Calculated properties

Formula  Symmetry  Method  Result
GaCoAc₂O₆  Fm3̄m  r²SCAN+U  strongest Raman line above 50 cm⁻¹ 738 cm⁻¹; scattering efficiency of the strongest Raman line above 50 cm⁻¹ 210.0 10⁻⁹ per cm and steradian; scattering efficiency of all the Raman lines above 50 cm⁻¹, longitudinal ones aside 583.7 10⁻⁹ per cm and steradian; share of the strongest Raman line in the area of all above 50 cm⁻¹, longitudinal ones aside 36 %; highest vibration at Γ, without the longitudinal shift 738 cm⁻¹
AlNi₂KO₆  P3̄1m  PBEsol  strongest Raman line above 50 cm⁻¹ 602 cm⁻¹; scattering efficiency of the strongest Raman line above 50 cm⁻¹ 1927.8 10⁻⁹ per cm and steradian; scattering efficiency of all the Raman lines above 50 cm⁻¹, longitudinal ones aside 3861.2 10⁻⁹ per cm and steradian; share of the strongest Raman line in the spectrum's area 50 %; highest vibration at Γ, without the longitudinal shift 669 cm⁻¹
CdSrCs₂Br₆  P3̄m1  r2SCAN  strongest Raman line above 50 cm⁻¹ 147 cm⁻¹; scattering efficiency of the strongest Raman line above 50 cm⁻¹ 153.9 10⁻⁹ per cm and steradian; scattering efficiency of all the Raman lines above 50 cm⁻¹, longitudinal ones aside 288.8 10⁻⁹ per cm and steradian; share of the strongest Raman line in the spectrum's area 53 %; highest vibration at Γ, without the longitudinal shift 185 cm⁻¹
MgNa₂GeO₄  I4̄  PBEsol  strongest Raman line above 50 cm⁻¹ 734 cm⁻¹; scattering efficiency of the strongest Raman line above 50 cm⁻¹ 70.8 10⁻⁹ per cm and steradian; scattering efficiency of all the Raman lines above 50 cm⁻¹, longitudinal ones aside 146.4 10⁻⁹ per cm and steradian; share of the strongest Raman line in the area of all above 50 cm⁻¹, longitudinal ones aside 48 %; highest vibration at Γ, without the longitudinal shift 734 cm⁻¹
MgSiH₆  R3̄  PBEsol  strongest Raman line above 50 cm⁻¹ 723 cm⁻¹; scattering efficiency of the strongest Raman line above 50 cm⁻¹ 2570.6 10⁻⁹ per cm and steradian; scattering efficiency of all the Raman lines above 50 cm⁻¹, longitudinal ones aside 5931.6 10⁻⁹ per cm and steradian; share of the strongest Raman line in the area of all above 50 cm⁻¹, longitudinal ones aside 43 %; highest vibration at Γ, without the longitudinal shift 1959 cm⁻¹